DFT results

1. gaseous GeCl2(NEt2), name: dichloro(diethylamido)germanium: r²SCAN-D4//ωB97X-D3(BJ) (remark: not checked against measurements) ionisation energy (vertical) 7.90 eV, VEA 1.92 eV, EA (adiabatic) 2.83 eV, anion VDE 3.46 eV
2. gas-phase ion-pair formation e⁻ + In(allyl)Me2 → InMe2⁺ + allyl⁻ + e⁻: r²SCAN-D4//ωB97X-D3(BJ) (remark: not checked against measurements) thermochemical threshold E$_{th}$(0 K) 7.35 eV
3. a (001) superlattice of perovskite SrTiO3 and BaTiO3, 2 and 2 cation planes in turn, stress-free, space group Cm, pseudocubic axes a ≤ b: DFT-LDA (remark: not checked against measurements; its symmetry isn't settled; omits the quantum motion that keeps real SrTiO3 non-polar) mean polar displacement Δ_Ti along a 0.051 Å, avg. Ti polar shift ∥ b 0.051 Å, mean polar displacement Δ_Ti along c 0.056 Å
4. chain-C6 adsorbed on Ir(111), chain-C6: a chain of bare carbon atoms: RPBE//rev-vdW-DF2 (remark: the same calculation in rev-vdW-DF2 missed its lab check) formation energy ΔE$_f$ with respect to gaseous CH$_4$ and H$_2$ 12.00 eV
5. HfO$_2$ on In$_2$O$_3$ (both amorphous), model's only O atom bonded to two Hf and two In in the amorphous In2O3 in a stack: PBEsol on HSE06 geometries (remark: atoms' shifts narrowly missed their lab check; one small model of the interface) O 1s binding energy shift without final-state screening, with zero at the mean line inside the amorphous In$_2$O$_3$ film 0.20 eV
6. Ga-terminated GaAs(001) capped with Al$_2$O$_3$, Al atom (bonded to 4 O at 1.75 to 1.81 Å; 1.0 Å into the amorphous Al2O3 from the interface) in a stack: HSE06 ΔSCF (remark: atoms' shifts narrowly missed their lab check; one small model of the interface; the frozen core made Al's shifts 12% off in test molecules) aluminum 2p binding energy minus its average over the interior of the amorphous Al$_2$O$_3$ layer -0.48 eV
7. Zn-Zr co-doped wurtzite GaN with 4.17% Zn and 4.17% Zr on the cation sites, zero stress, single Ga$_{44}$Zn$_2$Zr$_2$N$_{48}$ SQS, homogeneous polarization switching via the nonpolar h-BN-like phase: r²SCAN+rVV10 transition-state volume per cation 22.53 Å³, c/a ratio at the saddle point 1.418, calculated bandgap (at the transition state) 1.83 eV
8. c-Si, S at a substitutional site complexed with interstitial Ni ($\mathrm{S_{Si}}$–$\mathrm{Ni_{i}}$), total magnetic moment 1 μB for q = +1 and 0 μB for q = 0, metastable configuration at q = +1: HISS (remark: it has rearranged away from the named sites; from an extrapolated curve; such barriers missed their lab check, and real ones can be far lower) electron capture barrier E$_b$ (classical, CCD, initial charge state q = +1) 0.18 eV, height of the crossing point above the initial-state minimum in the configuration coordinate diagram, hole capture at q = 0 0.88 eV
9. amorphous indium-zinc oxide (2:1 In:Zn), In atom (bonded to 6 O; 4.00 Å from the defect) at an O vacancy holding one H (charge -1; as H on metal; the missing O was bonded to 3 In and 1 Zn; nearest metals In at 1.8 Å, In at 2.0 Å, Zn at 2.1 Å, In at 3.2 Å and In at 3.4 Å): LAK on r²SCAN geometries (remark: such values missed their lab check, which had only other elements; a learned potential made the glass; it may ionize in a larger cell; metals trap two of the electrons, and in HSE06 such forms are almost never as stable as charge +1; includes a lasting rearrangement of the glass) ¹¹⁵In NQCC (C_Q) -151 MHz
10. amorphous In-Ga-Zn oxide (In:Ga:Zn = 5:1:6), O atom (bonded to 3 In; 3.38 Å from the defect) at interstitial H (charge +1; as a hydroxyl; nearest metals Zn at 2.4 Å, Zn at 2.6 Å, In at 2.7 Å, In at 2.9 Å and Zn at 3.0 Å): LAK on r²SCAN geometries (remark: such values missed their lab check; a learned potential made the glass; the sign means little, as η is near 1) NQCC C_Q for ¹⁷O -2.95 MHz
11. α-cristobalite SiO2(101) with 4.9 single silanols per nm², Si atom (in C4H12NSi; bonded to 2 H and N, and to O of the surface) of the adsorbed product of the step O-H* + SiH2(NEt2)2 → O-SiH2(NEt2)* + HNEt2, coverage 0.61 per nm²: HSE06 ΔSCF on r²SCAN+rVV10 geometries (remark: its lab check passed, but had no case like this; the product may have lower forms) Si 2p3/2 core ionization energy (relative to the vacuum level of the surface with no adsorbate, calibrated using one experimental peak) 107.47 eV, Si 2p3/2 CLS relative to the substrate component -1.22 eV
12. Si atom occupying an Ta site in amorphous Ta$_4$N$_5$, sample mean, one value per site: RPBE on r²SCAN geometries (remark: not checked against measurements; a learned potential made the glass) substitution energy relative to bulk Si and bulk Ta 1.07 eV
13. reaction Al(EtCp)* → Al* + (EtCp)* on Al/Ni-terminated NiAl(110): RPBE//rev-vdW-DF2 activation energy (E$_a$) relative to the adsorbed reactant state 2.36 eV, apparent activation barrier, referenced to the gas-phase reactant 0.70 eV
14. the reaction Al(CH3CH(CH2)CH3)2* + TiBr4* → Al(CH3CH(CH2)CH3)2Br* + TiBr3* on Al-terminated γ-TiAl(110): rev-vdW-DF2 (remark: the program warned about an electronic state; close to its periodic image, so may depend on the cell's size) transition-state Ti–Br bond length for the bond being broken 4.22 Å, transition-state Al–Br distance for the bond being formed 3.26 Å, imaginary frequency of the transition state (magnitude, rigid slab) 32 1/cm, q$_{ads}$(TS), net Bader charge -2.18 e, change in forward activation energy on including zero-point energy 0.00 eV
15. 3-cation-layer CeO$_2$(110) slab (fluorite, Fm-3m) in vacuum, unpassivated: one-shot HSE06 on r²SCAN+rVV10 orbitals and geometries (remark: not checked against measurements) surface formation energy (mean of both faces) 1.26 J/m^2, energy relative to the bulk cubic (fluorite, Fm-3m) phase 1095.6 meV per cation
16. As$_2$Se$_3$ glass, reaction As-As + H2O → As-OH + H-As of one molecule with one As-As bond, at one 2.48 Å bond picked as typical, with the attacked As bonded to 2 Se and 1 As, and the leaving As to 2 Se and 1 As at angles of 87° and 88° to the bond: rev-vdW-DF2 on r²SCAN+rVV10 geometries (remark: not checked against measurements; a learned potential made the glass) reactant complex energy with respect to the isolated molecule and the empty glass -0.44 eV
17. wurtzite ZnO with Mg on 66.7% of the cation sites, (0001) film at -3% biaxial strain, one quasi-random Mg32Zn16O48 cell: DFT-LDA (remark: not checked against measurements) static dielectric tensor component ε$_{11}$ = ε$_{22}$ at constant strain (3 ∥ c) 6.19, static relative permittivity ε$_r$ along c at constant strain 6.80
18. P63mc phase of GaN incorporating 1.2×10²¹ S atoms per cm³ in place of 2.78% of its N atoms, neutral dopants in a periodic supercell, undoped r2SCAN lattice parameters, without SOC: TASK on r²SCAN geometries (remark: not checked against measurements) penetration of the Fermi level into the conduction band 1.304 eV
19. Na-In co-doped wurtzite ZnO with 4.17% Na and 4.17% In on the cation sites, no applied stress, one SQS realization with cell contents Zn$_{44}$Na$_2$In$_2$O$_{48}$: HSE06 hybrid DFT (remark: not checked against measurements) cell length a 3.277 Å, cell length c 5.244 Å
20. a-InGaZnO$_4$ (low density, 5.53 g/cc), O atom (neighbours Ga at 1.90 Å (which has 3 O), Ga at 1.91 Å (4 O), Ga at 1.93 Å (4 O); 2.35 Å from the defect) at an O vacancy (charge +1; the missing O was bonded to 1 In, 1 Ga and 1 Zn; nearest metals Ga at 1.7 Å, Zn at 1.9 Å, In at 2.3 Å, Ga at 2.8 Å and Ga at 3.3 Å): r2SCAN meta-GGA (remark: a learned potential made the glass; this form is never the stable one in HSE06) integrated s spin density within the atom's PAW sphere 0.006 electrons, l = 1 projected spin population in the atom's PAW augmentation sphere 0.060 electrons
21. 2H-AlN, interstitial Pd ($\mathrm{Pd_{i}}$): r²SCAN with HSE06 band edges (remark: a lower state may be missing; less sure for a partly filled d or f shell; a charge may not be stable; the host's gap may be too narrow) ε(0/2−) − E$_v$ 5.57 eV, E$_c$ − ε(0/2−) 0.03 eV
22. CHf in Fm$\bar{3}$m, $\mathrm{H_{i}}$ diffusion, 1 × 10⁵ Pa H$_2$, excl. tunneling, ideal dilute solution assumed with no compound forming: r²SCAN+rVV10 + harmonic transition-state theory on rescaled r²SCAN geometries and vibrations (remark: not checked against measurements) base-10 logarithm of the permeability in atoms per meter per second at 100 °C -0.9, base-10 logarithm of the permeability in atoms per meter per second at 400 °C 7.9, base-10 logarithm of the permeability in atoms per meter per second at 800 °C 12.0
23. amorphous In-Ga-Zn-O (In:Ga:Zn = 4:1:1), In atom (bonded to 5 O at 2.06 to 2.22 Å), no defects, quench #3: r²SCAN with semicore states (remark: such values missed their lab check, which had only other elements; a learned potential made the glass) ¹¹⁵In NQCC (C_Q) -176 MHz
24. aqueous conversion of [Co(C3H4N2)(H2O)5]²⁺ (octahedral, quartet, ligand bound by 1 ring N, protonated at ring N) to [Co(C3H4N2)(H2O)4]²⁺ (trigonal bipyramidal, quartet, ligand bound by 1 ring N, protonated at ring N), balanced by liquid water; ligand, in any protonation state: imidazole: LC-ωPBE-D3(BJ)/SMD//B3LYP-D4 with no outer waters (remark: not checked against measurements) standard Gibbs energy change at 25 °C 16.5 kJ/mol
25. few-layer WS$_2$ (N = 3, stacking order AbA BcB CbC), stacking written from the bottom layer up, anion sites capitalized: rev-vdW-DF2 (remark: not checked against measurements) lattice parameter fixed to that of the isolated monolayer 3.170 Å, interlayer binding energy per unit area per interface 22.61 meV/Å^2, potential step ΔV (upper minus lower vacuum) -61.1 mV, out-of-plane dipole moment per unit area P_2D (positive upward) -0.541 pC/m
26. D0a NbNi$_3$, at the r2SCAN equilibrium geometry, lattice constants ordered a < c < b: r²SCAN + Boltzmann transport with a constant mean free path (remark: not checked against measurements) transverse orbital magnetoresistance Δρ/ρ at Bλ = 100 T nm (averaged over three axes) 1.0 %, transverse orbital magnetoresistance Δρ/ρ at Bλ = 1000 T nm (averaged over three axes) 33 %, longitudinal orbital magnetoresistance Δρ/ρ at Bℓ = 100 T nm, averaged over three axes 0.43 %, longitudinal orbital magnetoresistance Δρ/ρ at Bℓ = 1000 T nm, averaged over three axes 11 %
27. NiO(100) at zero adsorbate coverage, reaction Ni* + AlCl3(g) → [1 Al in Ni's place, with 1 Cl adsorbed]* + NiCl2(g) at a top Ni atom (originally bonded to 5 O), cell area 1.38 nm²: ωB97M-V//r²SCAN+rVV10 (remark: not checked against measurements) conversion energy ΔE$_{conv}$ -1.14 eV
28. gas-phase ion-pair formation e⁻ + SiH3CH2SiH2Me → SiH3CH2SiH2⁺ (rearranged) + CH3⁻ + e⁻, parent molecule: 1,3-disilabutane: CCSD(T)//ωB97X-D3(BJ) (remark: not checked against measurements) thermochemical threshold E$_{th}$(0 K) 10.38 eV
29. amorphous Al$_2$O$_3$ with 7.2 OH groups/nm², surface Al atom (bonded to 5 O, and to O of the adsorbate; 2.0 Å below the adsorbate-free surface's top heavy atom) beside intact adsorbed BuOH, surface concentration Γ = 0.90 nm⁻²: PBEsol ΔSCF on r²SCAN+rVV10 geometries (remark: one small patch, and a learned potential made the glass; the surface is metastable, as it has a lower form; its calibration, in a metal, may not carry over) Al 2p3/2 core ionization energy (relative to the vacuum level of the surface with no adsorbate, calibrated using one experimental peak) 79.66 eV
30. NH/C54-TiSi$_2$(001), clean surface, 0.64 intact molecules per nm²: rev-vdW-DF2 (remark: may include a relaxation of the slab itself; the thin slab distorts; the surface is metastable, as it has a lower form) shortest adsorbate–surface N–Si distance 1.84 Å
31. S$_2$SnTa in P6$_3$/mmc: r2SCAN meta-GGA cell length a 3.329 Å, cell length c 17.517 Å; vs lab value: a = 3.307, c = 17.44 Å (neutron powder diffraction)
32. MoSi2 in I4/mmm, randomly placed Si vacancies, 12.2 per 100 lattice sites, or 18% of the Si sites: DFT (PBEsol) (remark: the lattice partly rebuilt itself on relaxing; a cell changed shape, which a film might not allow; not fully relaxed) RMS atomic displacement from lattice sites 0.27 Å, largest principal strain against the perfect crystal at equal volume (in any cell, uncertain by up to 2 points) 6.3 %